With r2SCAN+rVV10, we obtain for the reaction SiH2Cl2(g) → SiHCl2* + H* (dissociative adsorption) at the two atoms of one dimer (bare Si and bare Si) on biaxially strained (+1.5%) clean Si(001)-(2×1) (surface supercell of 2.44 nm²) (remark: not checked against measurements) an energy of adsorption before reaction, with negative values for bound states of -0.51 eV.
Calculations on an isolated Mn adatom on Au(111) under 3% biaxial tensile strain with RPBE (remark: not checked against measurements) yield a minimum activation energy for surface diffusion by hopping of 0.066 eV and an adatom–substrate atom exchange barrier of 0.043 eV.
Calculations on the reaction Ru(PhEt)(chd)* → Ru(cyclo[C(CHCH3)CHCHCHCHCH])(chd)* + H* on Ru(10-11) (PhEt: ethylbenzene, chd: 1,3-cyclohexadiene) with harmonic transition-state theory on rev-vdW-DF2 (remark: this method missed its lab check on barriers; an adsorbed state has a lower form, perhaps behind a barrier) yield a log₁₀ of the forward rate constant kf (s⁻¹) at 200 °C of 10.0, a log₁₀ of the forward rate constant kf (s⁻¹) at 300 °C of 10.6 and a log₁₀ of the forward rate constant kf (s⁻¹) at 400 °C of 11.0.
Calculations on the reactant complex of the gas-phase protolysis Ni(tmeda)Cl2 + HN(CH3)2 → Ni(N(CH3)2)(tmeda)Cl + HCl (triplet; tmeda: tetramethylethylenediamine) with ωB97X-D3(BJ) (ωB97X-V for some structures) yield a molar entropy at 298 K and 1 bar referenced to the isolated reactants of -181.0 J/(mol K).
With harmonic transition-state theory on RPBE//rev-vdW-DF2, we obtain for the reaction CH3CH2OH* → CH3CH2O* + H* on Rh(111) precovered with 2.5 Me-amd per nm² (1.57 nm² cell, Me-amd: N,N'-dimethylacetamidinate) (remark: the reactant is unbound in this method, so this means little) a log₁₀ of the forward rate constant kf (s⁻¹) at 200 °C of 3.0, a log₁₀ of the forward rate constant kf (s⁻¹) at 300 °C of 4.6 and a log₁₀ of the forward rate constant kf (s⁻¹) at 400 °C of 5.7.
With RPBE-D3(0) on r2SCAN+rVV10 geometries, we obtain for one C atom on free-standing graphene with a single C vacancy whose 3 rim atoms are replaced by N (where it lands) a net spin magnetisation of 0.85 Bohr magnetons.
Calculations on In-site-doped In2O3 (Ia-3) with [Te]/([Te] + [In]) = 3.12% (9.5×10²⁰ cm⁻³) (r2SCAN cell dimensions of the dopant-free crystal, periodic neutral dopants on 6-coordinate sites with O ligands, local point group 3, spin-orbit effects excluded) with TASK on r2SCAN geometries (remark: not checked against measurements; another form is close in energy, and other methods may prefer it) yield an energy shift on doping of the lowest component of the split conduction band minimum of -1.732 eV, a spectral weight of the lowest sublevel of the split CBM of 19 %, a shift with doping of the next-to-lowest level of the split conduction band minimum (CBM) of 0.225 eV and a fraction of conduction-band-edge spectral weight in the second lowest of the split levels of 78 %.
Calculations on Si2Cl6(ads) → SiCl2SiCl3(ads) + Cl(ads) on Si-terminated CoSi2(111), iPr-dad-precovered at 0.7 nm⁻² (1.49 nm² cell, iPr-dad: 1,4-diisopropyl-1,4-diazabutadiene) with harmonic transition-state theory on rev-vdW-DF2 (remark: this method missed its lab check on clean surfaces' barriers; may be too fast, as any rise to the separated fragments isn't counted) yield a log₁₀ of the forward rate constant kf (s⁻¹) at 200 °C of 2.7, a log₁₀ of the forward rate constant kf (s⁻¹) at 300 °C of 4.3, a log₁₀ of the forward rate constant kf (s⁻¹) at 400 °C of 5.4 and a log₁₀ of the reaction probability per gas-surface collision at 300 °C, without blocking by the layer of -6.8.
Calculations on the band of the rock of CH3 bonded to Al (the higher in wavenumber of 2 such; 2 modes per cell) at the reacting site before the step O-H* + O-AlMe2* → (O)2AlMe* + CH4 (earlier: AlMe3 monomer binds at O-H and loses Me as CH4) on a-InGaZnO4 with 6.9 surface OH sites per nm² (simulation cell of 1.2 nm²) with rev-vdW-DF2 (remark: not checked against measurements; one small patch, and a learned potential made the glass) yield an out-of-plane IR intensity per cell of 22 km/mol.
Calculations on Ti diffusion along the symmetrical [1-10] tilt boundary (Σ = 3, (112) boundary plane) in face-centred cubic Cu with r2SCAN (remark: this method missed its lab check) yield an energy penalty for substitutional occupancy by Ti relative to its most stable state there of 0.00 eV, a ΔE(Ti_Cu–V_Cu) vs. the lowest-energy Ti configuration there of 0.72 eV and a relative stability of the Ti interstitial/interstitialcy (energy above the lowest-energy Ti state there) of 1.10 eV.
Calculations on WF6 adsorbate on a clean amorphous Al2O3 substrate (adsorbed as the whole molecule, 0.90 per square nanometre) with r2SCAN+rVV10 (remark: not checked against measurements; partly dissociated, with a bond stretched by over 18%; one small patch, and a learned potential made the glass; at best metastable, as a reacted form is lower in r2SCAN+rVV10) yield an E_ads (negative for stable adsorption) of -2.50 eV.
With harmonic transition-state theory on optB88-vdW//rev-vdW-DF2, we obtain for the reaction Ni(CH2CHCH2)(Cp)* → Ni(CH2CHCH)(Cp)* + H* on Ni-terminated δ-Ni2Si(100) (axes b < a < c) precovered with 7.6 H per nm² (1.05 nm² cell) (remark: the same calculation in rev-vdW-DF2 missed its lab check on clean surfaces' barriers; the layer rearranges into a higher form than its reference, and a lower one may exist; an adsorbate's ring lies on the surface, and has nearly left its metal; the barrier may be too high, as the path starts above the reactants' lowest state; may be too fast, as any rise to the separated fragments isn't counted) a log₁₀ of the forward rate constant kf (s⁻¹) at 200 °C of 2.7, a log₁₀ of the forward rate constant kf (s⁻¹) at 300 °C of 4.5 and a log₁₀ of the forward rate constant kf (s⁻¹) at 400 °C of 5.8.